Computed values

Q: What does HSE06+D3(BJ) give for V2TiReS8 [Amm2] (remark: doubtful: it includes the strain energy of another functional's geometry)?
A: The energy relative to the Pmm2 order with 57% unlike pairs is 18.66 meV/atom.